crystal & symmetry & case & method & remark & result \\
\hline
FeCu7 & I4/mmm & - & LDA & - & computed band gap E$_{g}$ 0.00 eV \\
trigonal HfPt$_{2}$S$_{2}$Se$_{4}$ & P3m1 & - & r2SCAN+rVV10 & doubtful: it includes the strain energy of another functional's geometry & formation energy from the elements -0.87 eV atom⁻¹ \\
tetragonal VCo$_{4}$Ga$_{3}$ & I4/mmm & - & mBEEF & - & mean density of states in a window of roughly ±0.2 eV centred on E$_{F}$ 0.315 states/eV per atom; spin polarization P close to the Fermi level 20.63 %; highest spin moment of any atom 0.816 Bohr magnetons \\
rhombohedral B$_{3}$N$_{2}$As & R32 & - & rVV10 & - & elastic tensor component C$_{33}$ 29.91 GPa; elastic tensor component C$_{44}$ 1.36 GPa; Poisson's ratio ν$_{H}$ in the Hill approximation 0.243 \\
monoclinic SiMnSe$_{4}$ & C2/m & +1% biaxial strain in (100), no Poisson relaxation & optB86b-vdW & - & mean density of states in a window of roughly ±0.2 eV centred on E$_{F}$ 0.242 states/eV per atom; spin polarization P close to the Fermi level -14.36 %; highest spin moment of any atom 2.900 Bohr magnetons \\
monoclinic Sr$_{2}$FeNbO$_{6}$ & C2/m & - & GGA-PBEsol & not the ground state & mean density of states in a window of roughly ±0.2 eV centred on E$_{F}$ 0.173 states/eV per atom; spin polarization P close to the Fermi level 16.50 %; highest spin moment of any atom 3.839 Bohr magnetons \\
cubic PtCo$_{3}$ & Pm$\bar{3}$m & with the lattice vectors of PtCu$_{3}$ & r²SCAN & - & magnetic moment per atom 1.59 μB/atom \\
trigonal Na$_{2}$IrF$_{6}$ & P$\bar{3}$1m & - & r²SCAN & - & mean atomic volume 13.2 Å³ per atom \\
orthorhombic NiPtSi$_{2}$ & Pmc2$_{1}$ & - & HISS & - & mean density of states in a window of roughly ±0.2 eV centred on E$_{F}$ 0.171 states/eV per atom \\
Ag2CdSiSe4 & I-42m & - & GGA-PBEsol & doubtful & m$_{h}$* (harmonic average over directions) 0.666 m₀ \\
rhombohedral CaY$_{2}$ZrO$_{6}$ & R3 & +6.75% shear, axes [0001] and [11$\bar{2}$0] & SCAN+rVV10 & - & computed min. direct gap 5.163 eV \\
cubic Cr$_{3}$Sn & Pm$\bar{3}$n & - & PBEsol+SOC & - & mean density of states in a window of roughly ±0.2 eV centred on E$_{F}$ 0.982 states/eV per atom \\